Relaxed structures from a DFT study of interstitial C near the interface of SiO2 on the polar faces of 4H-SiC (model 3)

They can include metastable forms and reference structures, such as a clean host or a free molecule. Learned potentials proposed many of the starting structures, and made any amorphous part.

A periodic cell (C92H8O62Si119, charge -2), relaxed in r2SCAN:
281
Lattice="11.0972 0 0 -0.4268 11.089 0 -0.2774 0.1456 26.3739" pbc="T T T"
C 4.123 4.508 0.588
C 3.249 7.499 0.595
C 0.008 0.062 0.73
C 8.005 0.79 0.655
C 5.011 1.531 0.689
C 1.939 2.194 0.735
C 10.112 3.019 0.724
C 7.124 3.759 0.711
C 1.14 5.229 0.734
C 5.484 9.644 0.679
C 9.283 5.981 0.802
C 6.295 6.709 0.762
C 0.316 8.181 0.783
C 8.488 8.965 0.796
C 2.384 10.421 0.819
Si 3.7 2.764 1.207
Si 2.856 5.749 1.246
Si 9.743 1.268 1.252
Si 6.721 2.024 1.305
Si 0.709 3.505 1.322
Si 8.836 4.25 1.321
Si 5.838 4.982 1.303
Si 8.008 7.208 1.349
Si 4.99 7.945 1.293
Si 7.156 10.181 1.338
Si 4.167 10.887 1.26
Si -0.117 6.466 1.359
Si 2.009 8.668 1.365
Si 10.202 9.452 1.379
Si 1.598 0.552 1.595
C 3.709 2.769 3.148
C 9.713 1.282 3.187
C 6.712 2.022 3.197
C 0.734 3.506 3.219
C 8.846 4.244 3.216
C 5.846 4.985 3.195
C 2.873 5.736 3.167
C -0.108 6.467 3.245
C 8.001 7.218 3.233
C 4.995 7.945 3.195
C 7.155 10.163 3.223
C 4.152 10.894 3.184
C 2.024 8.676 3.254
C 10.161 9.432 3.266
C 1.598 0.551 3.39
Si 6.288 0.299 3.832
Si 8.426 2.514 3.827
Si 5.423 3.259 3.809
Si 2.447 4.008 3.814
Si 7.564 5.478 3.834
Si 4.571 6.22 3.824
Si 6.71 8.437 3.839
Si 3.73 9.176 3.849
Si 3.33 1.055 3.866
Si 0.296 1.799 3.889
Si 10.555 4.743 3.853
Si 1.601 6.951 3.859
Si 9.714 7.704 3.868
Si 0.752 9.895 3.929
Si 8.865 10.658 3.856
C 6.293 0.298 5.73
C 8.429 2.518 5.728
C 5.433 3.261 5.712
C 2.455 4.006 5.722
C 10.566 4.747 5.748
C 7.57 5.481 5.73
C 4.579 6.222 5.723
C 6.714 8.434 5.735
C 3.732 9.18 5.747
C 3.321 1.052 5.757
C 0.313 1.794 5.773
C 1.605 6.958 5.755
C 9.713 7.702 5.76
C 0.752 9.909 5.804
C 8.861 10.653 5.753
Si 6.716 2.028 6.341
Si 5.858 4.989 6.344
Si 1.604 0.56 6.394
Si 9.706 1.291 6.374
Si 3.734 2.779 6.361
Si 0.752 3.52 6.377
Si 8.857 4.249 6.351
Si 2.881 5.727 6.368
Si -0.102 6.473 6.381
Si 8.001 7.207 6.361
Si 5.007 7.943 6.364
Si 2.034 8.678 6.401
Si 10.137 9.422 6.403
Si 7.149 10.155 6.362
Si 4.163 10.901 6.373
C 9.713 1.288 8.249
C 6.716 2.027 8.223
C 3.729 2.78 8.243
C 8.868 4.255 8.231
C 5.859 4.992 8.229
C 8.01 7.21 8.244
C 7.153 10.148 8.248
C 1.603 0.562 8.288
C 0.758 3.521 8.265
C 2.879 5.731 8.258
C -0.094 6.483 8.27
C 5.006 7.942 8.251
C 2.032 8.684 8.29
C 10.143 9.427 8.292
C 4.159 10.901 8.255
Si 7.153 3.761 8.832
Si 10.987 0.066 8.925
Si 8.005 0.791 8.857
Si 5 1.545 8.87
Si 2.036 2.291 8.916
Si 10.143 3.012 8.871
Si 4.149 4.497 8.886
Si 1.176 5.248 8.908
Si 9.297 5.987 8.878
Si 6.304 6.72 8.865
Si 3.303 7.447 8.918
Si 0.328 8.204 8.941
Si 8.441 8.925 8.914
Si 5.441 9.667 8.879
Si 2.456 10.411 8.914
C 8.001 0.782 10.724
C 10.146 3.004 10.746
C 7.161 3.766 10.693
C 6.315 6.725 10.739
C -0.113 0.075 10.83
C 4.993 1.546 10.752
C 2.041 2.301 10.82
C 4.143 4.5 10.777
C 1.173 5.253 10.803
C 9.318 5.993 10.761
C 3.297 7.445 10.823
C 8.456 8.916 10.82
C 5.44 9.662 10.759
C 2.456 10.42 10.808
C 0.339 8.219 10.858
Si 6.721 2.034 11.285
Si 8.879 4.258 11.316
Si 5.874 4.996 11.309
Si 1.605 0.573 11.442
Si 9.666 1.303 11.422
Si 0.735 3.53 11.412
Si 8.024 7.171 11.432
Si 5.022 7.932 11.389
Si 7.154 10.15 11.38
Si 4.174 10.903 11.399
Si 3.758 2.79 11.472
Si 2.868 5.715 11.473
Si -0.086 6.489 11.468
Si 2.053 8.71 11.496
Si 10.152 9.447 11.508
C 6.718 2.016 13.089
C 8.909 4.271 13.135
C 5.859 5.002 13.118
C 7.146 10.125 13.243
C 1.608 0.608 13.321
C 9.616 1.312 13.334
C 0.707 3.54 13.286
C 8.033 7.127 13.346
C 5.031 7.901 13.255
C 4.201 10.901 13.281
C 3.791 2.796 13.444
C 2.862 5.696 13.419
C -0.058 6.504 13.386
C 2.092 8.743 13.426
C 10.167 9.472 13.455
Si 6.34 0.351 13.78
Si 0.237 1.817 13.838
Si 6.747 8.368 13.834
Si 3.365 1.038 13.932
Si 8.284 2.669 13.868
Si 5.651 3.318 13.9
Si 10.511 4.78 13.906
Si 7.537 5.282 13.892
Si 4.63 6.158 13.85
Si 2.389 3.935 14.036
Si 1.659 7.02 14.045
Si 9.717 7.702 14.009
Si 3.871 9.179 13.984
Si 8.792 10.667 13.973
Si 0.814 10.012 14.072
C 7.166 3.743 15.11
O 6.51 0.576 15.384
O 0.061 1.921 15.44
O 4.817 5.953 15.448
O 6.725 8.259 15.447
O 3.427 0.836 15.545
O 10.197 4.859 15.533
H 9.698 7.679 15.49
O 4.263 9.156 15.607
O 8.506 10.644 15.595
O 2.05 3.662 15.66
O 1.799 7.24 15.669
O 1.012 10.26 15.707
H 7.171 3.729 16.194
Si 7.187 11.116 16.449
Si 1.007 2.675 16.513
Si 5.597 8.757 16.514
Si 2.402 0.171 16.626
Si 10.528 4.914 17.129
Si 4.73 6.051 17.057
Si 1.882 6.82 17.246
O 1.687 1.47 17.299
O 6.38 9.958 17.25
O 8.093 1.215 17.394
O 0.02 3.46 17.514
O 0.617 5.904 17.459
O 3.197 5.939 17.498
O 5.312 7.499 17.471
O 5.518 4.821 17.688
O 2.678 10.574 17.868
O 9.377 5.484 18.107
O 1.811 7.918 18.412
O 7.063 3.15 18.833
Si 7.689 1.657 18.901
Si 5.745 4.033 19.089
O 6.65 0.601 19.48
O 4.461 3.136 19.454
O 10.545 7.622 19.47
Si 2.535 10.761 19.528
Si 9.701 6.225 19.553
O 4.667 9.021 19.635
Si 0.914 8.327 19.722
O 9.059 1.727 19.757
O 1.087 9.934 19.79
O 2.716 1.232 20.017
O 5.993 5.14 20.226
O 8.261 6.559 20.162
C 4.088 10.284 20.25
O 10.511 5.128 20.458
Si 3.817 2.237 20.666
Si 5.986 0.302 20.995
Si 6.886 6.256 20.964
O 6.112 7.585 21.245
O 1.37 7.773 21.182
Si 5.016 8.832 21.222
Si 8.871 1.69 21.372
O 4.965 1.51 21.514
O 3.129 3.255 21.71
O 7.405 1.238 21.773
O 9.351 3.169 21.905
Si 10.43 4.363 21.89
O 5.981 10.019 21.879
O 9.988 0.659 21.981
O 3.84 8.124 22.146
O 2.614 5.779 22.163
Si 2.446 7.382 22.318
O 7.314 5.594 22.388
O 0.766 3.887 22.451
Si 2.329 4.269 22.623
O 9.925 5.461 22.976
O 8.756 9.584 23.276
Si 9.42 11.055 23.403
Si 8.44 5.737 23.498
O 1.941 7.687 23.892
O -0.199 11.068 24.093
O 2.8 4.177 24.205
O 8.529 7.182 24.189
Si 8.014 8.671 24.374
O 8.949 0.811 24.455
O 5.423 4.386 24.621
O 6.411 8.595 24.564
O 6.979 2.405 24.686
O 8.079 4.729 24.702
O 3.9 9.166 24.723
O 5.893 11.095 24.687
O 4.024 6.473 24.766
Si 3.106 7.785 25.045
Si 3.965 4.886 25.087
Si 7.519 0.986 25.161
Si 6.819 3.885 25.233
Si 5.35 9.667 25.187
Si 0.777 0.411 25.529
O 1.33 1.983 25.693
O 8.561 9.309 25.767
O 1.699 10.563 25.773
H 4.755 1.658 25.963
H 9.861 3.203 26
H 0.806 5.369 26.008
H 6.04 6.859 26.041
H 9.034 6.15 26.088
H 0.044 8.335 26.059

A periodic cell (C92H8O62Si119, charge -4), relaxed in r2SCAN:
281
Lattice="11.0972 0 0 -0.4268 11.089 0 -0.2774 0.1456 26.3739" pbc="T T T"
C 7.994 0.795 0.642
C 4.086 4.502 0.58
C 3.235 7.488 0.575
C -0.01 0.061 0.717
C 4.986 1.529 0.679
C 1.919 2.194 0.726
C 10.093 3.017 0.717
C 7.095 3.768 0.673
C 1.118 5.225 0.726
C 6.274 6.713 0.746
C 5.474 9.644 0.66
C 9.262 5.97 0.785
C 0.293 8.175 0.777
C 8.47 8.993 0.798
C 2.365 10.415 0.792
Si 3.675 2.759 1.213
Si 9.729 1.268 1.261
Si 6.699 2.023 1.304
Si 0.691 3.504 1.331
Si 8.813 4.244 1.322
Si 5.81 4.988 1.3
Si 2.832 5.743 1.253
Si 7.992 7.208 1.327
Si 4.973 7.946 1.294
Si 4.149 10.881 1.26
Si -0.138 6.456 1.363
Si 1.996 8.661 1.358
Si 10.19 9.454 1.39
Si 7.132 10.195 1.357
Si 1.584 0.549 1.588
C 3.7 2.762 3.143
C 9.705 1.274 3.188
C 6.706 2.018 3.188
C 0.725 3.497 3.22
C 8.832 4.234 3.21
C 5.835 4.978 3.186
C 2.862 5.73 3.166
C -0.119 6.457 3.243
C 7.996 7.215 3.215
C 4.991 7.939 3.192
C 2.017 8.665 3.243
C 7.143 10.162 3.23
C 4.141 10.885 3.176
C 10.153 9.426 3.265
C 1.59 0.543 3.381
Si 6.277 0.299 3.829
Si 8.419 2.509 3.828
Si 5.422 3.25 3.812
Si 2.445 3.998 3.814
Si 7.558 5.471 3.83
Si 4.57 6.213 3.822
Si 6.71 8.431 3.843
Si 3.725 9.17 3.841
Si 3.331 1.047 3.867
Si 0.294 1.79 3.894
Si 10.547 4.732 3.851
Si 1.594 6.944 3.857
Si 9.709 7.696 3.87
Si 0.753 9.886 3.928
Si 8.861 10.65 3.862
C 6.314 0.291 5.731
C 8.452 2.507 5.731
C 5.457 3.253 5.715
C 2.476 3.996 5.724
C 7.593 5.475 5.729
C 4.6 6.212 5.724
C 6.737 8.425 5.739
C 3.752 9.168 5.744
C 3.34 1.041 5.757
C 0.334 1.783 5.78
C 10.585 4.735 5.751
C 1.624 6.947 5.756
C 9.732 7.692 5.764
C 0.773 9.898 5.803
C 8.883 10.646 5.76
Si 6.734 2.019 6.349
Si 5.879 4.977 6.348
Si 1.624 0.547 6.402
Si 9.725 1.28 6.385
Si 3.753 2.767 6.366
Si 0.77 3.508 6.384
Si 8.872 4.238 6.359
Si 2.898 5.713 6.373
Si -0.086 6.46 6.389
Si 8.019 7.196 6.37
Si 5.025 7.931 6.367
Si 2.05 8.666 6.405
Si 10.156 9.41 6.41
Si 7.167 10.145 6.368
Si 4.18 10.889 6.377
C 6.724 2.006 8.236
C 8.872 4.234 8.244
C 5.864 4.972 8.238
C 1.607 0.538 8.299
C 9.718 1.268 8.266
C 3.733 2.758 8.254
C 0.761 3.5 8.277
C 2.881 5.71 8.269
C -0.09 6.461 8.283
C 8.015 7.19 8.258
C 5.01 7.921 8.259
C 2.036 8.66 8.299
C 10.15 9.405 8.304
C 7.159 10.13 8.258
C 4.163 10.878 8.263
Si 7.156 3.74 8.846
Si 8.01 0.769 8.876
Si 5.007 1.521 8.874
Si 2.036 2.266 8.925
Si 10.147 2.99 8.89
Si 4.154 4.476 8.894
Si 1.178 5.224 8.924
Si 9.3 5.962 8.892
Si 6.306 6.697 8.875
Si 3.306 7.424 8.927
Si 8.446 8.906 8.925
Si 5.447 9.644 8.887
Si 2.459 10.385 8.922
Si 10.565 11.132 8.941
Si 0.331 8.177 8.956
C 7.155 3.738 10.712
C 8.003 0.752 10.751
C 4.995 1.514 10.758
C 2.034 2.266 10.829
C 10.142 2.975 10.772
C 4.141 4.471 10.788
C 1.168 5.218 10.825
C 9.31 5.959 10.778
C 6.31 6.694 10.753
C 3.294 7.413 10.836
C 8.454 8.89 10.832
C 5.444 9.628 10.77
C 2.453 10.382 10.822
C 0.332 8.179 10.884
C 10.555 11.131 10.851
Si 6.722 2.005 11.308
Si 8.872 4.226 11.348
Si 5.869 4.968 11.336
Si 0.732 3.493 11.442
Si 8.019 7.145 11.444
Si 5.021 7.898 11.401
Si 7.155 10.119 11.406
Si 4.179 10.871 11.399
Si 1.604 0.539 11.453
Si 9.672 1.273 11.458
Si 3.756 2.756 11.469
Si 2.867 5.682 11.487
Si -0.099 6.442 11.5
Si 2.049 8.668 11.513
Si 10.148 9.415 11.531
C 6.723 1.982 13.112
C 5.853 4.974 13.149
C 8.9 4.231 13.166
C 1.619 0.56 13.336
C 0.715 3.495 13.322
C 8.032 7.099 13.347
C 5.032 7.865 13.27
C 7.151 10.088 13.28
C 4.212 10.863 13.274
C 9.634 1.28 13.384
C 3.796 2.754 13.418
C 2.86 5.657 13.435
C -0.079 6.44 13.426
C 2.092 8.684 13.457
C 10.169 9.431 13.492
Si 6.345 0.32 13.807
Si 6.75 8.324 13.848
Si 3.381 1.001 13.903
Si 0.261 1.775 13.887
Si 8.277 2.64 13.92
Si 5.646 3.28 13.925
Si 7.537 5.252 13.937
Si 4.621 6.127 13.878
Si 2.412 3.889 14.029
Si 10.495 4.703 13.986
Si 9.707 7.653 14.034
Si 3.876 9.147 13.976
Si 8.796 10.636 14.017
Si 1.63 6.951 14.071
Si 0.823 9.962 14.08
C 7.141 3.709 15.134
O 6.503 0.551 15.415
O 3.487 0.791 15.518
O 0.19 1.859 15.507
O 4.766 5.954 15.498
H 9.666 7.618 15.514
O 6.705 8.152 15.467
O 10.195 4.631 15.608
O 4.283 9.168 15.598
O 8.503 10.634 15.638
O 2.177 3.597 15.663
O 1.689 7.097 15.709
O 1.062 10.207 15.723
H 7.115 3.726 16.216
Si 5.605 8.744 16.501
Si 7.2 11.178 16.503
Si 2.486 0.11 16.586
Si 1.164 2.631 16.555
Si 4.619 6.06 17.098
O 6.457 9.908 17.235
O 8.17 1.342 17.331
O 1.843 1.394 17.338
Si 10.254 4.565 17.291
Si 1.683 6.598 17.267
O 0.385 5.759 17.532
O 3.088 5.828 17.523
O 5.155 7.552 17.513
O 0.311 3.394 17.653
O 5.462 4.887 17.802
O 2.785 10.449 17.804
O 9.203 5.659 18.08
Si 8.617 2.679 18.209
O 5.637 0.824 18.403
O 1.738 7.774 18.403
O 7.204 3.279 18.902
Si 5.858 4.107 19.164
C 6.296 0.435 19.339
Si 2.646 10.557 19.414
Si 9.612 6.389 19.462
O 10.48 7.774 19.488
O 9.304 1.923 19.552
O 4.632 3.184 19.703
Si 0.913 8.262 19.708
O 1.208 9.865 19.808
O 3.846 9.599 19.952
O 3.138 0.96 20.064
O 8.224 6.827 20.167
O 6.085 5.246 20.303
O 10.414 5.262 20.358
O 5.87 7.887 20.585
Si 3.913 2.21 20.788
Si 6.789 6.586 20.834
Si 9.047 1.787 21.123
Si 4.795 8.978 21.102
Si 6.147 0.666 21.187
O 1.367 7.684 21.172
O 7.559 1.36 21.602
O 2.883 3.112 21.663
O 9.399 3.226 21.798
Si 10.332 4.535 21.796
O 5.569 10.224 21.8
O 10.009 0.687 21.867
O 4.967 1.607 21.873
O 2.787 5.744 22.08
O 3.813 8.173 22.102
Si 2.462 7.319 22.302
O 0.677 4.194 22.427
O 7.05 6.361 22.428
Si 2.283 4.288 22.579
O 9.623 5.584 22.789
O 8.713 9.66 23.22
Si 9.417 11.127 23.33
Si 8.236 6.005 23.452
O 1.976 7.618 23.86
O -0.218 11.127 24.045
O 2.705 4.195 24.161
O 8.638 7.309 24.303
O 8.92 0.863 24.357
Si 8.031 8.777 24.396
O 7.786 4.912 24.529
O 6.421 8.647 24.493
O 7.064 2.446 24.649
O 5.273 4.197 24.584
O 4.037 6.426 24.737
O 3.917 9.128 24.683
O 5.89 11.123 24.658
Si 3.89 4.841 25.092
Si 3.129 7.746 25.056
Si 7.529 1.008 25.167
Si 6.731 3.898 25.203
Si 5.347 9.684 25.186
Si 0.746 0.418 25.522
O 1.298 1.987 25.674
O 1.665 10.558 25.738
O 8.502 9.47 25.769
H 4.719 1.66 25.954
H 9.85 3.191 25.993
H 0.779 5.362 26.002
H 6.016 6.858 26.025
H 9.027 6.125 26.072
H 0.013 8.329 26.053

A periodic cell (C92H8O62Si119, charge -3, net moment 1 μB), relaxed in r2SCAN:
281
Lattice="11.0972 0 0 -0.4268 11.089 0 -0.2774 0.1456 26.3739" pbc="T T T"
C 8.005 0.801 0.64
C 4.095 4.509 0.587
C 3.246 7.496 0.578
C 0.001 0.068 0.72
C 4.996 1.536 0.68
C 1.929 2.2 0.733
C 10.103 3.025 0.715
C 7.104 3.773 0.672
C 1.128 5.231 0.729
C 6.284 6.721 0.748
C 5.484 9.652 0.658
C 9.271 5.977 0.783
C 0.304 8.182 0.777
C 8.48 9.001 0.8
C 2.376 10.422 0.797
Si 3.686 2.765 1.218
Si 9.739 1.277 1.259
Si 6.71 2.028 1.303
Si 0.699 3.511 1.331
Si 8.823 4.25 1.318
Si 5.821 4.994 1.299
Si 2.84 5.751 1.256
Si 8.003 7.216 1.328
Si 4.982 7.955 1.293
Si 4.162 10.888 1.264
Si -0.129 6.463 1.363
Si 2.005 8.668 1.36
Si 10.201 9.459 1.39
Si 7.14 10.203 1.356
Si 1.593 0.555 1.592
C 3.705 2.767 3.146
C 9.71 1.279 3.187
C 6.71 2.024 3.186
C 0.73 3.503 3.221
C 8.837 4.24 3.208
C 5.84 4.983 3.184
C 2.867 5.735 3.169
C -0.114 6.463 3.243
C 8.001 7.22 3.213
C 4.996 7.944 3.191
C 2.022 8.67 3.244
C 7.148 10.166 3.229
C 4.146 10.891 3.178
C 10.16 9.431 3.266
C 1.596 0.548 3.384
Si 6.279 0.304 3.826
Si 8.42 2.514 3.825
Si 5.424 3.255 3.812
Si 2.446 4.002 3.82
Si 7.561 5.476 3.829
Si 4.572 6.217 3.825
Si 6.713 8.433 3.842
Si 3.726 9.174 3.842
Si 3.333 1.05 3.87
Si 0.298 1.794 3.895
Si 10.549 4.739 3.851
Si 1.595 6.949 3.859
Si 9.711 7.7 3.87
Si 0.756 9.89 3.929
Si 8.864 10.653 3.863
C 6.301 0.291 5.727
C 8.439 2.508 5.727
C 5.443 3.253 5.713
C 2.462 3.996 5.726
C 10.572 4.735 5.749
C 7.579 5.473 5.727
C 4.587 6.212 5.724
C 6.724 8.424 5.736
C 3.741 9.167 5.744
C 3.328 1.042 5.759
C 0.322 1.784 5.777
C 1.612 6.946 5.756
C 9.72 7.692 5.762
C 0.763 9.899 5.803
C 8.871 10.646 5.757
Si 6.724 2.018 6.348
Si 1.613 0.548 6.402
Si 9.715 1.282 6.384
Si 3.742 2.769 6.369
Si 0.757 3.509 6.387
Si 8.862 4.238 6.359
Si 5.867 4.978 6.351
Si 2.888 5.715 6.378
Si -0.096 6.46 6.39
Si 8.008 7.195 6.371
Si 5.015 7.93 6.369
Si 2.042 8.665 6.406
Si 10.147 9.411 6.408
Si 7.156 10.147 6.364
Si 4.171 10.889 6.375
C 6.723 2.012 8.231
C 8.871 4.237 8.24
C 5.864 4.975 8.235
C 7.157 10.135 8.246
C 1.608 0.544 8.295
C 9.72 1.274 8.26
C 3.733 2.764 8.251
C 0.759 3.503 8.277
C 2.883 5.712 8.27
C -0.091 6.462 8.28
C 8.015 7.193 8.253
C 5.011 7.922 8.257
C 2.035 8.663 8.296
C 10.153 9.41 8.295
C 4.163 10.88 8.257
Si 8.013 0.773 8.869
Si 5.006 1.524 8.872
Si 2.039 2.272 8.928
Si 10.143 2.997 8.898
Si 7.157 3.747 8.853
Si 4.159 4.48 8.904
Si 1.179 5.227 8.929
Si 9.299 5.963 8.899
Si 6.308 6.698 8.881
Si 3.308 7.427 8.93
Si 8.448 8.913 8.916
Si 5.449 9.646 8.884
Si 2.46 10.388 8.923
Si 10.565 11.136 8.938
Si 0.331 8.18 8.957
C 8.013 0.758 10.735
C 4.998 1.516 10.746
C 7.162 3.745 10.715
C 2.044 2.273 10.83
C 10.144 2.986 10.778
C 4.155 4.477 10.796
C 1.176 5.223 10.825
C 9.315 5.961 10.779
C 6.318 6.696 10.752
C 3.302 7.417 10.835
C 8.464 8.905 10.803
C 5.451 9.632 10.763
C 2.459 10.384 10.818
C -0.534 11.139 10.842
C 0.338 8.182 10.879
Si 6.727 2.007 11.29
Si 0.736 3.499 11.444
Si 8.869 4.236 11.382
Si 5.887 4.972 11.368
Si 8.029 7.163 11.44
Si 5.03 7.9 11.402
Si 7.166 10.125 11.39
Si 4.184 10.872 11.393
Si 1.61 0.542 11.452
Si 9.676 1.28 11.454
Si 3.766 2.76 11.473
Si 2.874 5.685 11.492
Si -0.098 6.445 11.503
Si 2.053 8.67 11.514
Si 10.152 9.419 11.521
C 6.72 1.972 13.082
C 8.892 4.232 13.203
C 5.862 4.969 13.184
C 1.619 0.561 13.332
C 0.719 3.497 13.32
C 8.042 7.143 13.293
C 5.036 7.867 13.268
C 7.155 10.099 13.259
C 4.211 10.86 13.266
C 9.636 1.278 13.373
C 3.798 2.748 13.421
C 2.862 5.66 13.435
C -0.08 6.442 13.426
C 2.091 8.684 13.457
C 10.175 9.436 13.476
Si 6.348 0.317 13.787
Si 6.765 8.331 13.827
Si 3.381 0.997 13.901
Si 0.259 1.778 13.883
Si 8.261 2.624 13.919
Si 5.657 3.258 13.922
Si 4.63 6.125 13.883
Si 2.416 3.888 14.03
Si 10.492 4.704 13.988
Si 9.69 7.658 14.009
Si 3.877 9.144 13.973
Si 8.802 10.637 13.996
Si 7.54 5.264 14.065
Si 1.628 6.949 14.073
Si 0.819 9.963 14.07
C 7.102 3.556 15.152
O 6.496 0.507 15.402
O 3.484 0.777 15.517
O 0.184 1.861 15.504
O 4.742 5.966 15.506
H 9.642 7.624 15.491
O 6.716 8.204 15.453
O 10.235 4.624 15.616
O 4.273 9.167 15.599
O 8.517 10.635 15.625
O 2.177 3.597 15.666
O 1.692 7.09 15.715
O 1.047 10.203 15.717
H 7.098 3.641 16.23
Si 5.605 8.751 16.49
Si 7.208 11.152 16.475
Si 2.47 0.104 16.577
Si 1.159 2.633 16.552
Si 4.626 6.072 17.102
O 1.837 1.392 17.333
Si 10.282 4.577 17.283
Si 1.694 6.605 17.274
O 6.437 9.921 17.259
O 8.111 1.279 17.39
O 5.17 7.562 17.512
O 0.399 5.764 17.558
O 3.1 5.843 17.552
O 0.309 3.39 17.662
O 5.48 4.902 17.806
O 2.76 10.444 17.809
O 9.208 5.626 18.083
Si 8.596 2.654 18.198
O 1.733 7.782 18.416
O 5.524 0.836 18.465
O 7.17 3.227 18.927
Si 5.848 4.104 19.159
C 6.208 0.465 19.35
Si 2.601 10.551 19.413
O 9.293 1.89 19.549
Si 9.605 6.371 19.459
O 10.462 7.763 19.491
O 4.591 3.191 19.668
Si 0.893 8.248 19.715
O 1.18 9.855 19.827
O 3.834 9.63 19.965
O 3.092 0.964 20.05
O 8.207 6.805 20.147
O 6.074 5.216 20.326
O 10.412 5.255 20.366
O 5.845 7.861 20.563
Si 3.872 2.22 20.746
Si 6.779 6.567 20.828
Si 9.082 1.778 21.122
Si 4.769 8.942 21.087
Si 6.193 0.614 21.224
O 1.345 7.675 21.184
O 7.591 1.304 21.591
O 4.988 1.565 21.746
O 2.904 3.099 21.697
O 9.391 3.219 21.797
Si 10.33 4.528 21.8
O 5.594 10.179 21.775
O 10.041 0.687 21.873
O 2.771 5.736 22.09
O 3.793 8.163 22.099
Si 2.439 7.309 22.311
O 0.673 4.169 22.429
O 7.053 6.376 22.424
Si 2.276 4.28 22.596
O 9.622 5.573 22.796
O 8.725 9.668 23.221
Si 9.438 11.13 23.338
Si 8.236 6.011 23.45
O 1.975 7.618 23.872
O -0.2 11.13 24.052
O 2.699 4.196 24.177
O 8.65 7.313 24.298
O 8.933 0.873 24.353
Si 8.044 8.781 24.396
O 7.775 4.924 24.528
O 6.435 8.652 24.492
O 7.071 2.45 24.645
O 5.268 4.187 24.587
O 5.903 11.126 24.648
O 4.043 6.426 24.738
O 3.93 9.128 24.678
Si 3.892 4.843 25.097
Si 3.138 7.749 25.057
Si 7.542 1.013 25.165
Si 6.731 3.901 25.201
Si 5.359 9.687 25.185
Si 0.764 0.424 25.527
O 1.319 1.992 25.682
O 1.683 10.564 25.742
O 8.514 9.475 25.77
H 4.726 1.669 25.955
H 9.862 3.199 25.991
H 0.793 5.369 26.005
H 6.026 6.865 26.026
H 9.036 6.135 26.069
H 0.025 8.336 26.053
